## AtInTe (P2₁/c)
r2SCAN+rVV10 results
calculated direct band gap: 1.66 eV
calculated band gap with SOC: 0.98 eV
calculated min. direct gap (incl. SOC): 0.99 eV